Simulation summary

Compound & Case & Theory & Remark & Hf 4f7/2 binding energy shift relative to the substrate peak [eV] \\
\hline
hydroxylated monoclinic HfO2(-111), with 2.3 terminal OH, 2.3 bridging OH and 2.3 H2O per nm² & surface Hf atom (bonded to 6 O, and to F of the adsorbate; 2.0 Å below the adsorbate-free surface's top heavy atom; one of 2 alike) beside intact adsorbed MoF6, coverage 0.76 per nm² & HSE06 ΔSCF on r2SCAN+rVV10 geometries & its lab check passed, but had no case like this; a bond of the surface opens; less sure for a transition metal in a compound & 0.30 \\